| formula | case | theory | remark | result |
|---|---|---|---|---|
| Mg in place of one Si atom 4.4 Å below the Si-terminated tetragonal MoSi2(112) surface | - | r2SCAN+rVV10 on rescaled rev-vdW-DF2 geometries | the same calculation in rev-vdW-DF2 missed its lab check on pure metals | reaction energy ΔE for host + Mg(s) → Mg-substituted host + Si(s) 1.44 eV |
| Cl in place of one Ti atom 3.8 Å below the Si/Ti-terminated Ti5Si3(0001) surface | - | r2SCAN+rVV10 on rescaled rev-vdW-DF2 geometries | the same calculation in rev-vdW-DF2 missed its lab check on pure metals; the slab may have a lower magnetic state | E$_{sub}$ (Cl from HCl(g) − ½H$_{2}$(g), Ti to Ti(s)) 4.83 eV |
| single Ag-for-Al substitution 4.9 Å under the mixed Al–Sc termination of Al$_{3}$Sc(111) | - | r2SCAN+rVV10 on rescaled rev-vdW-DF2 geometries | the same calculation in rev-vdW-DF2 missed its lab check on pure metals | reaction energy ΔE for host + Ag(s) → Ag-substituted host + Al(s) 0.39 eV |
| Sn-doped Ta(110) (one substitutional Sn in the topmost layer) | - | BEEF-vdW on rescaled rev-vdW-DF2 geometries | the same calculation in rev-vdW-DF2 missed its lab check on pure metals | energy change on replacing one tantalum atom with tin (source: solid α-tin, sink: solid tantalum) -1.39 eV; seg. energy (ref. like site at depth 4.6 Å, negative favors this site) -1.32 eV |
| O in place of one Co atom 1.9 Å below the ferromagnetic Co(0001) surface | O relaxes off the site | RPBE on rescaled rev-vdW-DF2 geometries | the same calculation in rev-vdW-DF2 missed its lab check on pure metals; metastable, as the impurity lies over 1 eV lower away from the site | E$_{f}$(O_Co) referenced to H$_{2}$O(g) − H$_{2}$(g) and to FM bulk Co 3.41 eV; seg. energy (ref. like site at depth 4.0 Å, negative favors this site) 0.04 eV |
| Ru(10$\bar{1}$0) with one Ru atom 3.0 Å below the surface replaced by Hf | - | BEEF-vdW on rescaled rev-vdW-DF2 geometries | the same calculation in rev-vdW-DF2 missed its lab check on pure metals | reaction energy ΔE for host + Hf(s) → Hf-substituted host + Ru(s) -0.99 eV; seg. energy (ref. like site at depth 4.6 Å, negative favors this site) -0.23 eV |
| Ni in place of one Cu atom in the top plane of the Cu(100) surface | - | RPBE on rescaled rev-vdW-DF2 geometries | the same calculation in rev-vdW-DF2 missed its lab check on pure metals; run without spin, though it may be magnetic | substitution energy relative to bulk Cu and ferromagnetic bulk Ni 0.35 eV; seg. energy (ref. like site at depth 5.4 Å, negative favors this site) 0.36 eV |
| Zn in place of one Rh atom in the top plane of the stepped Rh(211) surface | - | rev-vdW-DF2 | this method missed its lab check on pure metals | reaction energy ΔE for host + Zn(s) → Zn-substituted host + Rh(s) -1.40 eV; seg. energy (ref. like site at depth 4.5 Å, negative favors this site) -1.10 eV |
| tetragonal WSi$_{2}$(112) slab with one atom of its terminating Si plane replaced by I | off-site relaxation of I | rev-vdW-DF2 | this method missed its lab check on pure metals | E$_{sub}$ (I from HI(g) − ½H$_{2}$(g), Si to Si(s)) -0.90 eV; seg. energy (ref. like site at depth 4.4 Å, negative favors this site) -4.92 eV |
| Cu on Ru's site in amorphous Ru50Zr50 | mean over sites | r2SCAN | not checked against measurements; a learned potential made the glass | E$_{sub}$ with μ_Cu and μ_Ru set to the bulk elements 0.28 eV |
| P_Al in Al$_{3}$Ti(110) (Al termination, depth 4.0 Å) | - | RPBE on rescaled rev-vdW-DF2 geometries | the same calculation in rev-vdW-DF2 missed its lab check on pure metals | E$_{form}$(P_Al) with respect to PH$_{3}$(g) − 3/2 H$_{2}$(g) and solid Al -0.46 eV |
| single Si-for-Al substitution 2.1 Å under the mixed Al–Co termination of CoAl(110) | - | RPBE on rescaled rev-vdW-DF2 geometries | the same calculation in rev-vdW-DF2 missed its lab check on pure metals | reaction energy ΔE for host + Si(s) → Si-substituted host + Al(s) -0.27 eV; seg. energy (ref. like site at depth 4.1 Å, negative favors this site) -0.21 eV |
| W in place of one Si atom 1.5 Å below the Si-terminated IrSi(011) surface | axes b < a < c | BEEF-vdW on rescaled rev-vdW-DF2 geometries | the same calculation in rev-vdW-DF2 missed its lab check on pure metals; a whole plane shifted sideways, so it may depend on the slab's size | reaction energy ΔE for host + W(s) → W-substituted host + Si(s) 2.21 eV |
| single N-for-Ni substitution 1.7 Å under the mixed Ni–Si termination of NiSi(111) | indexed with b < a < c, N off-site after relaxation | rev-vdW-DF2 | this method missed its lab check on pure metals | E$_{f}$(N_Ni) vs. NH$_{3}$(g) − 3/2 H$_{2}$(g) and FM solid Ni 1.26 eV; seg. energy (ref. like site at depth 4.0 Å, negative favors this site) -1.03 eV |
| Sc-terminated ScSi(010) slab with one P atom substituted for Sc in its uppermost atomic plane | axes c < a < b, P relaxes off the site | RPBE on rescaled rev-vdW-DF2 geometries | the same calculation in rev-vdW-DF2 missed its lab check on pure metals; run without spin, though it may be magnetic; metastable, as the impurity lies over 1 eV lower away from the site | E$_{form}$(P_Sc) with respect to PH$_{3}$(g) − 3/2 H$_{2}$(g) and solid Sc 1.72 eV; seg. energy (ref. like site at depth 4.8 Å, negative favors this site) -1.26 eV |
| Mo in place of one W atom 3.1 Å below the W(100) surface | - | RPBE on rescaled rev-vdW-DF2 geometries | the same calculation in rev-vdW-DF2 missed its lab check on pure metals | reaction energy ΔE for host + Mo(s) → Mo-substituted host + W(s) -0.03 eV; seg. energy (ref. like site at depth 4.6 Å, negative favors this site) 0.02 eV |